Computed values

Task: estimate the r2SCAN result for LiGe<sub>2</sub>N<sub>3</sub> (Cmc2<sub>1</sub>, No. 36).
Answer: main Raman peak position 374 cm⁻¹, percentage share of the strongest Raman line in the spectrum's area 25, scattering efficiency of the most intense Raman band 170 ×10⁻⁹ per cm per sr, total Raman scattering efficiency S 660 ×10⁻⁹ per cm per sr and mean ε<sub>∞</sub> 4.81

Q: What does r²SCAN+rVV10 and r²SCAN give for Sr3SnS4 (Pmm2)?
A: The main Raman peak position is 89 cm⁻¹, the percentage share of the strongest Raman line in the spectrum's area is 45, the scattering efficiency of the most intense Raman band is 19000 ×10⁻⁹ per cm per sr, the total Raman scattering efficiency S is 42000 ×10⁻⁹ per cm per sr and the mean ε<sub>∞</sub> is 6.67.

Task: estimate the r2SCAN result for Y<sub>3</sub>AgO<sub>6</sub> (P-1, No. 2).
Answer: main Raman peak position 594 cm⁻¹, percentage share of the strongest Raman line in the spectrum's area 62, scattering efficiency of the most intense Raman band 5600 ×10⁻⁹ per cm per sr, total Raman scattering efficiency S 8900 ×10⁻⁹ per cm per sr and mean ε<sub>∞</sub> 5.18

Task: estimate the r2SCAN result for LuGaO<sub>3</sub> (P6<sub>3</sub>cm, No. 185).
Answer: main Raman peak position 669 cm⁻¹, percentage share of the strongest Raman line in the spectrum's area 35, scattering efficiency of the most intense Raman band 63 ×10⁻⁹ per cm per sr, total Raman scattering efficiency S 180 ×10⁻⁹ per cm per sr and mean ε<sub>∞</sub> 3.97

Q: What does r²SCAN+rVV10 and r²SCAN give for Mo<sub>3</sub>Se<sub>4</sub>S<sub>2</sub> (P3m1, No. 156)?
A: The main Raman peak position is 247 cm⁻¹, the percentage share of the strongest Raman line in the spectrum's area is 52, the scattering efficiency of the most intense Raman band is 2400 ×10⁻⁹ per cm per sr, the total Raman scattering efficiency S is 4600 ×10⁻⁹ per cm per sr and the mean ε<sub>∞</sub> is 11.99.

Task: estimate the r2SCAN result for tetragonal Al2BiS4 (P4/nnc).
Answer: main Raman peak position 62 cm⁻¹, percentage share of the strongest Raman line in the spectrum's area 27, scattering efficiency of the most intense Raman band 960 ×10⁻⁹ per cm per sr, total Raman scattering efficiency S 3500 ×10⁻⁹ per cm per sr and mean ε<sub>∞</sub> 5.72

Q: What does r2SCAN give for BiMg<sub>2</sub>SbO<sub>6</sub> (R3, No. 146)?
A: The main Raman peak position is 668 cm⁻¹, the percentage share of the strongest Raman line in the spectrum's area is 21, the scattering efficiency of the most intense Raman band is 170 ×10⁻⁹ per cm per sr, the total Raman scattering efficiency S is 790 ×10⁻⁹ per cm per sr and the mean ε<sub>∞</sub> is 4.44.

Task: estimate the r2SCAN result for Y<sub>2</sub>MoSiO<sub>8</sub> (I-4, No. 82).
Answer: main Raman peak position 896 cm⁻¹, percentage share of the strongest Raman line in the spectrum's area 58, scattering efficiency of the most intense Raman band 960 ×10⁻⁹ per cm per sr, total Raman scattering efficiency S 1700 ×10⁻⁹ per cm per sr and mean ε<sub>∞</sub> 4.30

Q: What does r2SCAN give for K<sub>3</sub>TaF<sub>8</sub> (P6<sub>3</sub>mc, No. 186)?
A: The main Raman peak position is 634 cm⁻¹, the percentage share of the strongest Raman line in the spectrum's area is 58, the scattering efficiency of the most intense Raman band is 35 ×10⁻⁹ per cm per sr, the total Raman scattering efficiency S is 61 ×10⁻⁹ per cm per sr and the mean ε<sub>∞</sub> is 2.13.

Q: What does r2SCAN give for Zn<sub>2</sub>VIO<sub>7</sub> (Pc, No. 7)?
A: The main Raman peak position is 862 cm⁻¹, the percentage share of the strongest Raman line in the spectrum's area is 14, the scattering efficiency of the most intense Raman band is 340 ×10⁻⁹ per cm per sr, the total Raman scattering efficiency S is 2400 ×10⁻⁹ per cm per sr and the mean ε<sub>∞</sub> is 4.30.

Q: What does r²SCAN+rVV10 and r²SCAN give for Ca<sub>2</sub>MgSbAs (Cmc2<sub>1</sub>, No. 36)?
A: The main Raman peak position is 136 cm⁻¹, the percentage share of the strongest Raman line in the spectrum's area is 17, the scattering efficiency of the most intense Raman band is 510 ×10⁻⁹ per cm per sr, the total Raman scattering efficiency S is 3100 ×10⁻⁹ per cm per sr and the mean ε<sub>∞</sub> is 8.41.

Task: estimate the r2SCAN result for weberite Pb<sub>2</sub>Sb<sub>2</sub>O<sub>7</sub> (Ima2, No. 46).
Answer: main Raman peak position 633 cm⁻¹, percentage share of the strongest Raman line in the spectrum's area 21, scattering efficiency of the most intense Raman band 280 ×10⁻⁹ per cm per sr, total Raman scattering efficiency S 1300 ×10⁻⁹ per cm per sr and mean ε<sub>∞</sub> 4.97

Task: estimate the r2SCAN result for LuCuS<sub>2</sub> (P3m1, No. 156).
Answer: main Raman peak position 81 cm⁻¹, percentage share of the strongest Raman line in the spectrum's area 34, scattering efficiency of the most intense Raman band 1500 ×10⁻⁹ per cm per sr, total Raman scattering efficiency S 4300 ×10⁻⁹ per cm per sr and mean ε<sub>∞</sub> 7.68

Task: estimate the r2SCAN result for TlP<sub>5</sub> (Pmc2<sub>1</sub>, No. 26).
Answer: main Raman peak position 414 cm⁻¹, percentage share of the strongest Raman line in the spectrum's area 25, scattering efficiency of the most intense Raman band 4500 ×10⁻⁹ per cm per sr, total Raman scattering efficiency S 18000 ×10⁻⁹ per cm per sr and mean ε<sub>∞</sub> 10.15

Q: What does r2SCAN give for SrZnO<sub>2</sub> (Pna2<sub>1</sub>, No. 33)?
A: The main Raman peak position is 100 cm⁻¹, the percentage share of the strongest Raman line in the spectrum's area is 12, the scattering efficiency of the most intense Raman band is 22 ×10⁻⁹ per cm per sr, the total Raman scattering efficiency S is 180 ×10⁻⁹ per cm per sr and the mean ε<sub>∞</sub> is 3.60.

Q: What does r2SCAN give for PtSnS (Pca2<sub>1</sub>, No. 29)?
A: The main Raman peak position is 313 cm⁻¹, the percentage share of the strongest Raman line in the spectrum's area is 29, the scattering efficiency of the most intense Raman band is 9200 ×10⁻⁹ per cm per sr, the total Raman scattering efficiency S is 32000 ×10⁻⁹ per cm per sr and the mean ε<sub>∞</sub> is 16.94.

Q: What does r²SCAN+rVV10 and r²SCAN give for CaAl<sub>2</sub>Te<sub>4</sub> (P4/nbm, No. 125)?
A: The main Raman peak position is 150 cm⁻¹, the percentage share of the strongest Raman line in the spectrum's area is 51, the scattering efficiency of the most intense Raman band is 6000 ×10⁻⁹ per cm per sr, the total Raman scattering efficiency S is 12000 ×10⁻⁹ per cm per sr and the mean ε<sub>∞</sub> is 7.15.

Task: estimate the r2SCAN result for Sr<sub>2</sub>B<sub>2</sub>O<sub>5</sub> (P2<sub>1</sub>/c, No. 14).
Answer: main Raman peak position 1243 cm⁻¹, percentage share of the strongest Raman line in the spectrum's area 14, scattering efficiency of the most intense Raman band 12 ×10⁻⁹ per cm per sr, total Raman scattering efficiency S 81 ×10⁻⁹ per cm per sr and mean ε<sub>∞</sub> 2.73

Task: estimate the r²SCAN+rVV10 and r²SCAN result for K4Ru2OCl10 (I4/mmm).
Answer: main Raman peak position 294 cm⁻¹, percentage share of the strongest Raman line in the spectrum's area 29, scattering efficiency of the most intense Raman band 3600 ×10⁻⁹ per cm per sr, total Raman scattering efficiency S 12000 ×10⁻⁹ per cm per sr and mean ε<sub>∞</sub> 3.92

Task: estimate the r2SCAN result for Be<sub>2</sub>Ge<sub>2</sub>AsP<sub>3</sub> (C2, No. 5).
Answer: main Raman peak position 263 cm⁻¹, percentage share of the strongest Raman line in the spectrum's area 19, scattering efficiency of the most intense Raman band 2800 ×10⁻⁹ per cm per sr, total Raman scattering efficiency S 15000 ×10⁻⁹ per cm per sr and mean ε<sub>∞</sub> 9.96

Task: estimate the r2SCAN result for Al<sub>4</sub>C<sub>2</sub>SeS (I-4, No. 82).
Answer: main Raman peak position 371 cm⁻¹, percentage share of the strongest Raman line in the spectrum's area 23, scattering efficiency of the most intense Raman band 62 ×10⁻⁹ per cm per sr, total Raman scattering efficiency S 270 ×10⁻⁹ per cm per sr and mean ε<sub>∞</sub> 6.32

Task: estimate the r2SCAN result for Lu<sub>4</sub>Zr<sub>3</sub>O<sub>12</sub> (P1, No. 1).
Answer: main Raman peak position 464 cm⁻¹, percentage share of the strongest Raman line in the spectrum's area 9, scattering efficiency of the most intense Raman band 35 ×10⁻⁹ per cm per sr, total Raman scattering efficiency S 400 ×10⁻⁹ per cm per sr and mean ε<sub>∞</sub> 4.33

Task: estimate the r2SCAN result for trigonal Rb<sub>2</sub>GeF<sub>6</sub>.
Answer: main Raman peak position 604 cm⁻¹, percentage share of the strongest Raman line in the spectrum's area 62, scattering efficiency of the most intense Raman band 33 ×10⁻⁹ per cm per sr, total Raman scattering efficiency S 53 ×10⁻⁹ per cm per sr and mean ε<sub>∞</sub> 2.07

Q: What does r2SCAN give for GeRuS (Pmn2<sub>1</sub>, No. 31)?
A: The main Raman peak position is 393 cm⁻¹, the percentage share of the strongest Raman line in the spectrum's area is 26, the scattering efficiency of the most intense Raman band is 14000 ×10⁻⁹ per cm per sr, the total Raman scattering efficiency S is 55000 ×10⁻⁹ per cm per sr and the mean ε<sub>∞</sub> is 18.31.